When a neutral Ga antisite on the Sb site (site 1 of 4) in orthorhombic GaAl$_{5}$Sb$_{6}$ [Pmm2, no. 25] (48-atom host supercell) is calculated with DFT (r2SCAN) (remark: doubtful), the net spin moment of the cell is 0.250 μB and the largest spin moment on one atom is 0.043 μB.
When a Se substitutional on O (site 1 of 2) in rhombohedral Ni$_{2}$InTaO$_{6}$ [R3, no. 146] (1 of 24 replaced) is calculated with MS-PBEl, the net spin moment of the cell is 0.000 μB and the largest spin moment on one atom is 1.624 μB.
When a neutral interstitial Ar atom in rhombohedral Ba$_{3}$FeO$_{4}$ [R-3c, no. 167] (32-atom host supercell) is calculated with MGGAC, the net spin moment of the cell is 16 μB and the largest spin moment on one atom is 3.486 μB.
When a neutral H vacancy in LiCa2TcH6 [Fm-3m] (40-atom cell) is calculated with r²SCAN+rVV10, the net spin moment of the cell is 1 μB and the largest spin moment on one atom is 0.096 μB.
When a P substitutional on N in cubic K$_{2}$NiPbN$_{6}$O$_{12}$ [Fm-3, no. 202] (1 of 12 replaced) is calculated with DFT-PBEsol, the net spin moment of the cell is 4 μB and the largest spin moment on one atom is 1.356 μB.
We ran r²SCAN+rVV10 on a Nb substitutional on Sb in rhombohedral antimony(III) telluride (1 of 14 replaced) and found that its net spin moment of the cell is 2 μB and its largest spin moment on one atom is 1.533 μB.
When a Cr substitutional on Bi in hexagonal Bi$_{2}$Si$_{3}$O$_{9}$ [P6$_{3}$/m, no. 176] (1 of 4 replaced) is calculated with optPBE-vdW, the net spin moment of the cell is 3 μB and the largest spin moment on one atom is 2.758 μB.
We ran r²SCAN+rVV10 on a C substitutional on S (site 3 of 3) in hexagonal gallium sesquisulfide [P6$_{1}$, no. 169] (1 of 18 replaced) and found that its net spin moment of the cell is 2 μB and its largest spin moment on one atom is 1.114 μB.
We ran r²SCAN+rVV10 on a neutral vacancy on the Br sublattice in cubic Na$_{4}$BrI$_{3}$ [Pm-3m, no. 221] (32-atom host supercell) and found that its net spin moment of the cell is 1 μB and its largest spin moment on one atom is 0.007 μB.
When a neutral vacancy on the Hf sublattice in orthorhombic La$_{2}$HfO$_{5}$ [Cmcm, no. 63] (48-atom host supercell) is calculated with DFT (r2SCAN), the net spin moment of the cell is 4 μB and the largest spin moment on one atom is 0.843 μB.
We ran DFT (LDA) on an Au substitutional on Mg in orthorhombic magnesium germanium nitride (1 of 8 replaced) and found that its net spin moment of the cell is 0.914 μB and its largest spin moment on one atom is 0.298 μB.
We ran DFT (r2SCAN) on a Li substitutional on Si in 3C-silicon carbide (1 of 27 replaced) (remark: doubtful: two programs disagree under PBEsol) and found that its net spin moment of the cell is 3 μB.
When a neutral interstitial H atom in monoclinic BaCoTaO$_{5}$ [C2/c, no. 15] (32-atom host supercell) is calculated with DFT (r2SCAN), the net spin moment of the cell is 15 μB and the largest spin moment on one atom is 2.848 μB.
We ran DFT (r2SCAN) on Te substituting for Br in HPbSeBr [C2/m] (1 in 6) and found that its net spin moment of the cell is 1 μB and its largest spin moment on one atom is 0.370 μB.
When a Hg substitutional on Na in orthorhombic Na$_{2}$ZnSn$_{2}$S$_{6}$ [Fdd2, no. 43] (1 of 8 replaced) is calculated with DFT-PBEsol (remark: doubtful: the moment doesn't fit the electron count, so bands are partly filled on this k-mesh), the net spin moment of the cell is 0.875 μB and the largest spin moment on one atom is 0.223 μB.
When the neutral As self-interstitial in triclinic In$_{2}$Al$_{2}$AsSb$_{3}$ [P1, no. 1] (32-atom host supercell) is calculated with DFT (LDA), the net spin moment of the cell is 0.994 μB and the largest spin moment on one atom is 0.415 μB.